Calculated properties

* ordered In$_{0.75}$Al$_{0.25}$N (Cm, no. 8), -0.75% equibiaxial strain in (001): RPBE m$_h$* (harmonic average over directions) 0.173 m₀, strain energy E$_s$ 1.066 meV per atom, avg. in-plane stress (+ = tension) -1.538 GPa
* moschelite (HgI): LAK m$_h$* (harmonic average over directions) 0.611 m₀
* Sr$_2$HfTiO$_6$ (Amm2, no. 38): GGA-PBEsol (remark: doubtful) m$_h$* (harmonic average over directions) 1.227 m₀
* GaAl6BP8 (P-42m): mBJ m$_h$* (harmonic average over directions) 0.400 m₀
* K$_2$SeBr$_6$ (Fm$\bar{3}$m, no. 225): GLLB-SC (remark: doubtful) m$_h$* (harmonic average over directions) 1.880 m₀
* cubic BaSnO3 (Pm-3m), -1% uniaxial strain along [001]: GLLB-SC (remark: doubtful) m$_h$* (harmonic average over directions) 1.202 m₀
* ordered Si$_{0.5}$Ge$_{0.5}$ (Imm2, no. 44), -0.8% strain applied along the [100] axis: GGA-PBEsol m$_h$* (harmonic average over directions) 0.145 m₀, strain energy E$_s$ 0.667 meV per atom, applied uniaxial stress (σ > 0 for tension) -1.186 GPa
* NaLiHgTe$_2$ (P$\bar{4}$m2, no. 115): r²SCAN m$_h$* (harmonic average over directions) 0.301 m₀
* ordered Sc$_{0.75}$Ga$_{0.25}$N (P2$_1$/m, no. 11): r²SCAN m$_h$* (harmonic average over directions) 0.552 m₀
* Ba$_2$ZrTiO$_6$ (Pmm2, no. 25): GGA-PBE (remark: doubtful) m$_h$* (harmonic average over directions) 1.287 m₀
* cubic perovskite CaTiO$_3$: GGA-PBEsol (remark: doubtful) m$_h$* (harmonic average over directions) 1.120 m₀
* CSiO4 (P21): LDA+U (remark: doubtful) m$_h$* (harmonic average over directions) 2.165 m₀
* Sc2O3 (Ia-3), on the lattice of In2O3: r²SCAN m$_h$* (harmonic average over directions) 1.523 m₀
* CaS2 (I4/mmm): PBE+D4 m$_h$* (harmonic average over directions) 0.720 m₀
* HfSnO$_4$ (Cmmm, no. 65), +1.6% equibiaxial strain in (100): GLLB-SC m$_h$* (harmonic average over directions) 2.497 m₀
* ordered Cd$_{0.5}$Hg$_{0.5}$I$_2$ (P$\bar{4}$m2, no. 115): r²SCAN+D3(BJ) m$_h$* (harmonic average over directions) 0.603 m₀